Computed values

PBEsol run on a single W adatom on Pt(111) under 1.5% of biaxial tension finished: shortest distance to an Pt atom at the transition state of the lowest-barrier hop = 2.30 Å, transition-state height above the clean surface's topmost atom, for the lowest-barrier hop = 1.50 Å, Bader charge at the saddle point for the most favorable hop = 1.04 e, abs(μ_spin) on the adatom (Hirshfeld, easiest-hop saddle) = 0.00 Bohr magnetons